DFT results

We ran DFT-PBEsol on CrFe<sub>2</sub>Ru (space group I-4m2) (remark: doubtful) and found that its net spin moment is 0.06 μB/atom.
We ran DFT-PBEsol on Fe<sub>6</sub>IrSi (space group R-3m) and found that its C<sub>44</sub> is 71.06 GPa, its largest single-site spin moment (m<sub>max</sub>) is 2.471 μB, its Poisson's ratio (Voigt–Reuss–Hill average) is 0.337, its aggregate compressional wave velocity V<sub>P</sub> is 5.574 km/s, its v<sub>t</sub> (polycrystal) is 2.764 km/s and its Debye temperature (elastic) is 410.1 K.
When Fr2TeCl6 (space group Fm-3m) is calculated with hybrid DFT (HSE06), the lattice constant a is 10.87 Å, the density ρ is 4.071 g/cm^3, the mean nearest-neighbour distance is 2.831 Å, the shortest bond length from Te to its first coordination sphere is 2.540 Å and the longest Te bond length in the first coordination shell is 2.540 Å.
When ordered Mg<sub>0.5</sub>Cd<sub>0.5</sub>Pt<sub>2</sub>Ga (space group Cmmm) is calculated with DFT (r2SCAN), the atomic volume is 15.4 Å³/atom.
When TiAgCuAl (space group F-43m) is calculated with DFT (LDA), the formation energy is -0.20 eV atom⁻¹.
When TlVF<sub>8</sub> (space group Amm2) is calculated with hybrid DFT (HSE06), the lattice constant a is 7.024 Å, the unit-cell parameter b is 6.257 Å, the c is 6.214 Å, the density ρ is 4.954 g/cm^3, the mean nearest-neighbour distance is 1.900 Å and the shortest bond length from V to its first coordination sphere is 1.703 Å.
In the lab, unstrained HfSiO4 (amorphous) shows a band gap of 6.0 eV. We ran DD-RSH-CAM on hafnium silicate (space group F-43m) (-1.2% axial strain in the [110] direction) and found that its calculated energy gap is 9.49 eV.
We ran DFT-PBEsol on LiZrPt<sub>2</sub> (space group P4/mmm) (using the LiNbPt<sub>2</sub> cell parameters) and found that its mean nearest-neighbour distance is 2.594 Å and its mean bond length between the Zr site and its 12 nearest neighbours is 2.829 Å.
When ordered K<sub>2</sub>LiAl<sub>0.5</sub>Ga<sub>0.5</sub>P<sub>2</sub> (space group I222) is calculated with DFT-PBEsol, the m<sub>e</sub>* is 0.68 m0.
When PtSn2Nb2S10 (space group P-3m1) is calculated with HSE06+D3(BJ), the density of states N(E) averaged over approximately E<sub>F</sub> ± 0.4 eV is 0.203 states/eV per atom.
When PbSnS3 (space group Cmcm) is calculated with HSE12+SOC, the atomic volume is 23.8 Å³/atom.
We ran TASK on Rb2LaBiS4 (space group P2/m) (at 1 GPa) and found that its calculated energy gap is 2.93 eV.
We ran PBEsol+SOC on U3Si (space group Pm-3m) (remark: doubtful: it includes the strain energy of another functional's geometry) and found that its total energy with respect to the Fmmm structure is 30.35 meV per atom.
When Al<sub>6</sub>N<sub>5</sub>As (space group R3) is calculated with DFT (r2SCAN), the directionally averaged hole effective mass (harmonic mean) is 0.847 m0.
We ran DFT-PBEsol on LaNiO2 (space group P4/mmm) (at 10 GPa) and found that its density of states N(E) averaged over approximately E<sub>F</sub> ± 0.2 eV is 0.310 states/eV per atom, its average Fermi velocity is 5.012 10⁵ m/s, its spin polarization near E<sub>F</sub> is -6.14 % and its largest single-site spin moment (m<sub>max</sub>) is 0.097 μB.
We ran rev-vdW-DF2 on Nb<sub>2</sub>MoSe<sub>4</sub>Te<sub>2</sub> (space group P3m1) (-1.5% axial strain in the [1-100] direction) and found that its atomic volume is 23.6 Å³/atom.